{"compound": "BaMg4GeSb2", "space_group": "#123", "system": "element: Ba", "method": "PBEsol, harmonic", "root-mean-square displacement of Ba along one axis at 298 K by PBEsol [Å]": 0.146}
{"compound": "BaMg2As2", "space_group": "#139", "system": "element: Ba", "method": "PBEsol, harmonic", "root-mean-square displacement of Ba along one axis at 298 K by PBEsol [Å]": 0.135}